Calculated properties

Task: estimate the PBEsol result for Ba2Sc4HfZrO12 (space group Pm).
Answer: enthalpy of formation -3.40 eV atom⁻¹

Q: What does PET-OMat-S (machine-learned potential) give for orthorhombic AgCa2Ge (space group Amm2)?
A: The enthalpy of formation is -0.44 eV atom⁻¹.

Task: estimate the PBE result for rhombohedral VGe2Sb (space group R3m) (remark: doubtful: it includes the strain energy of another functional's geometry).
Answer: enthalpy of formation 0.21 eV atom⁻¹

Q: What does r2SCAN give for hexagonal NbPI (space group P-6m2) (remark: doubtful: it includes the strain energy of another functional's geometry)?
A: The enthalpy of formation is -0.24 eV atom⁻¹.

Q: What does PW91 give for rhombohedral NbTaAgLiO6 (space group R3) (remark: doubtful: it includes the strain energy of another functional's geometry)?
A: The enthalpy of formation is -2.33 eV atom⁻¹.

Q: What does PBEsol give for orthorhombic Zn2CdSe2Te (space group Imm2)?
A: The enthalpy of formation is -0.32 eV atom⁻¹.

Q: What does PET-OMAD-S (machine-learned potential) give for monoclinic In4Cu3Au (space group P2/m)?
A: The enthalpy of formation is -0.03 eV atom⁻¹.

Q: What does AM05 give for orthorhombic Zn3Sn2O5 (space group Imm2)?
A: The enthalpy of formation is -1.31 eV atom⁻¹.